Computed values

Within r2SCAN meta-GGA, ThAu2Al2 (space group P4/nmm) is found to have a magnetic moment per atom of 0.00 μ_B/atom.